zinc-blende CdSe (F4̄3m), -2.4% axial strain along [111] at fixed cross-section / PET-OMat-S (machine-learned potential) / E_strained − E_unstrained 3.969 meV/atom / uniaxial stress (tension positive) -1.799 GPa
SnSiGe₂ (P3m1), +1% biaxial strain parallel to (0001) / r²SCAN / E_strained − E_unstrained 2.288 meV/atom / half-trace of the in-plane stress tensor (compression negative) 1.539 GPa
rock-salt InN, (110)-plane biaxial strain: -2.4%, cell clamped out of plane / PET-OMAD-S (machine-learned potential) / E_strained − E_unstrained 20.48 meV/atom / half-trace of the in-plane stress tensor (compression negative) -11.44 GPa
Mg4RhCu (I422), +6.75% shear strain between [110] and [001] / PET-OMat-S (machine-learned potential) / E_strained − E_unstrained 7.716 meV/atom / shear component of the stress tensor 2.038 GPa
MgCu2SiS4 (I-42m), +0.75% biaxial strain in the (001) plane / r2SCAN+D3(BJ) / E_strained − E_unstrained 0.633 meV/atom / half-trace of the in-plane stress tensor (compression negative) 0.736 GPa
ZnSiN2 (R-3m), -0.5% uniaxial strain along [11-20] / GGA-PBEsol / E_strained − E_unstrained 0.390 meV/atom / uniaxial stress (tension positive) -2.434 GPa
Mg₂AgGaTe₄ (I4̄2m), +4.5% axial strain in the [001] direction / PET-OMAD-S (machine-learned potential) / E_strained − E_unstrained 5.632 meV/atom / uniaxial stress (tension positive) 1.299 GPa
InGa₃AsBi₃ (Amm2), +0.5% biaxial strain parallel to (001) / GGA-PBEsol / E_strained − E_unstrained 0.297 meV/atom / half-trace of the in-plane stress tensor (compression negative) 0.300 GPa
ScZrN (P6̄m2), -1.5% biaxial strain parallel to (112̄0) / PET-MAD-S 1.6 (machine-learned potential) / E_strained − E_unstrained 6.193 meV/atom / half-trace of the in-plane stress tensor (compression negative) -4.220 GPa
SnGe₁₂Si₃ (P3m1), -3% biaxial strain parallel to (0001) / r²SCAN / E_strained − E_unstrained 23.75 meV/atom / half-trace of the in-plane stress tensor (compression negative) -5.945 GPa
Bi₂STeCl₂ (P3m1), +2% axial strain in the [0001] direction / rVV10 / E_strained − E_unstrained 0.774 meV/atom / uniaxial stress (tension positive) 0.393 GPa
KCaI₂Br (P1), +1% biaxial strain parallel to (001) / GGA-PBEsol / E_strained − E_unstrained 0.601 meV/atom / half-trace of the in-plane stress tensor (compression negative) 0.237 GPa